Calculated properties

We ran r2SCAN+D3(BJ) on Zn substituting for Ti in 1T-TiTe2 (space group P-3m1) (1 in 9) and found that its lattice constant a is 3.807 Å, its lattice constant c is 6.489 Å, its mean distance from the doped site to its 6 nearest neighbours is 2.805 Å and its change in volume per atom is 0.496 %.
When Hf substituting for Nb (14-fold site) in Nb4W2Mo3 (space group P-3m1) (1 in 16) is calculated with r²SCAN, the substitution energy is 0.32 eV.
We ran HSE on the neutral aluminum vacancy in Al₂As₂Sr (space group R3̄m) (35-atom supercell, elemental reference states) (remark: doubtful: it includes the strain energy of another functional's geometry) and found that its formation energy is 2.59 eV.
We ran GGA-PBEsol on the (110) surface of CuRh₃Sc₄ (space group P4/mmm) (film 9.0 angstroms in thickness) and found that its surface energy is 1.65 J/m².
We ran GGA-PBEsol on the (001) surface of coldwellite (Ag₂Pd₃S) (film 5.4 angstroms in thickness) and found that its computed band gap is 0.00 eV. As measured, bulk Ag2Pd3S (phase not stated) has a band gap of 0 eV (a metal, no gap).
We ran GGA-PBEsol on ordered Sn₀.₅Si₀.₅O₂ (space group I4₁md) and found that its density is 5.811 g/cm³, its mean distance to the nearest neighbour is 1.813 Å, its lattice constant a is 6.381 Å, its lattice constant c is 5.916 Å, its mean distance from Si to its 6 nearest neighbours is 1.843 Å and its mean distance from Sn to its 6 nearest neighbours is 2.034 Å.
We ran HSE on a neutral Sb vacancy (site 2 of 2) in B4PAsSb2 (space group R3m) (32-atom cell) and found that its computed widest gap near the Fermi level is 0.339 eV, its computed gap between filled and empty levels is 0.339 eV, its net spin moment of the cell is 1 μB and its largest spin moment on one atom is 0.308 μB.
When a vanadium-on-titanium substitution (next to 3 Al, 12 Mn and 1 Ti) in AlMn₈Ti₃ (space group P3m1) (site fraction 1/9) is calculated with r²SCAN, the density of states within about 0.4 eV of the Fermi level is 1.069 states/eV per atom.
When the (112̄0) surface of BiCuSr (space group P6₃/mmc) (film 9.2 angstroms in thickness) is calculated with HSE, the computed band gap is 0.91 eV.
When the (100) surface of Bi₂Ca₂SSr₂ (space group I4/mmm) (film 7.8 angstroms in thickness) is calculated with r²SCAN, the surface energy is 0.71 J/m².
When Pb substituting for Rh in L12 TaRh3 (space group Pm-3m) (1 in 24) is calculated with PET-OMat-S (machine-learned potential), the substitution energy is 2.08 eV.
We ran r2SCAN-L on B₂V₃ (space group P4/mbm) and found that its density of states within about 0.4 eV of the Fermi level is 0.394 states/eV per atom.
We ran SevenNet-0 (machine-learned potential) on a scandium-on-gallium substitution (site 2 of 2) in monoclinic Ga₂Se₃ (site fraction 1/20) and found that its substitution energy is -1.89 eV.
When the (010) surface of YPd6Zn5 (space group Cmmm) (12.3 Å film) is calculated with HSE, the density of states within about 0.2 eV of the Fermi level is 0.321 states/eV per atom.
We ran GGA-PBEsol on an indium-on-cadmium substitution in ordered Cd₀.₅Zn₀.₅O (space group Cmmm) (site fraction 1/8) and found that its computed gap between filled and empty levels is 0.000 eV.
We ran HSE on the (100) surface of LaGaAl3 (space group I4mm) (6.4 Å film) (remark: doubtful: it includes the strain energy of another functional's geometry) and found that its surface energy is 0.95 J/m².